| Formula | Space group | Functional | Remark | Result |
|---|---|---|---|---|
| IrRh2Al3 | Cmmm | optB86b-vdW | - | DOS within ~0.2 eV of EF 0.346 states/eV per atom |
| MoW3 | Immm | DFT-HSE06 | without LO-TO splitting | maximum zone-center phonon frequency (no LO-TO splitting) 269 1/cm |